## MnRhTiTe4 (manganese rhodium titanium telluride) (P1)
r2SCAN results
nearest neighbours (Ti–Te): 2.66 Å
nearest neighbours (Rh–Te): 2.70 Å
nearest neighbours (Mn–Te): 2.74 Å

## La2AuO2 (lanthanum gold oxide) (I4/mmm)
r2SCAN results
nearest neighbours (La–O): 2.38 Å
nearest neighbours (La–Au): 3.49 Å

## Ba6RhP (barium rhodium phosphide) (R-3)
r2SCAN results
nearest neighbours (Ba–Rh): 3.12 Å
nearest neighbours (Ba–P): 3.21 Å

## MoBr2Cl3 (P-1)
r2SCAN+U+rVV10 results
nearest neighbours (Mo–Cl): 2.27 Å
nearest neighbours (Mo–Br): 2.42 Å

## Mn2NiZnN (P4/mmm)
r2SCAN results
nearest neighbours (Ni–N): 1.91 Å
nearest neighbours (Mn–N): 1.95 Å
nearest neighbours (Mn–Zn): 2.73 Å

## Pd2ZrO6 (palladium zirconium oxide) (P-31m)
r2SCAN results
nearest neighbours (Pd–O): 1.99 Å
nearest neighbours (Zr–O): 2.11 Å

## MgAg4P2 (R-3m)
r2SCAN results
nearest neighbours (Ag–P): 2.58 Å
nearest neighbours (Mg–P): 2.96 Å

## In4SbS8 (Cm)
r2SCAN+rVV10 results
nearest neighbours (In–S): 2.38 Å
nearest neighbours (Sb–S): 2.38 Å

## LaY2C6 (lanthanum yttrium carbide) (C2/m)
r2SCAN results
nearest neighbours (C–C): 1.29 Å
nearest neighbours (Y–C): 2.44 Å
nearest neighbours (La–C): 2.62 Å

## CdSn5Br12 (C2/m)
r2SCAN+rVV10 results
nearest neighbours (Cd–Br): 2.80 Å
nearest neighbours (Sn–Br): 2.97 Å

## KAgZnCl4 (potassium silver zinc chloride) (P21/m)
r2SCAN+rVV10 results
nearest neighbours (Zn–Cl): 2.23 Å
nearest neighbours (Ag–Cl): 2.60 Å
nearest neighbours (K–Cl): 3.05 Å

## Y16Mg3Ni4Al (R3m)
r2SCAN results
nearest neighbours (Y–Ni): 2.80 Å
nearest neighbours (Mg–Mg): 3.01 Å
nearest neighbours (Mg–Al): 3.03 Å
nearest neighbours (Y–Al): 3.21 Å
nearest neighbours (Y–Mg): 3.34 Å

## intermetallic Mg2ZrCo (P4mm)
r2SCAN results
nearest neighbours (Zr–Co): 2.67 Å
nearest neighbours (Mg–Co): 2.74 Å
nearest neighbours (Mg–Mg): 3.14 Å

## PdAu2Bi4 (R-3m)
r2SCAN+rVV10 results
nearest neighbours (Pd–Au): 2.76 Å
nearest neighbours (Au–Bi): 2.87 Å
nearest neighbours (Pd–Bi): 2.93 Å

## TiAu3Zn2 (P4/mmm)
r2SCAN results
nearest neighbours (Au–Zn): 2.73 Å
nearest neighbours (Ti–Au): 2.82 Å

## Sr2NiPt4Sb3 (strontium nickel platinum antimonide) (P-4m2)
r2SCAN results
nearest neighbours (Ni–Pt): 2.60 Å
nearest neighbours (Pt–Sb): 2.60 Å
nearest neighbours (Sr–Ni): 3.43 Å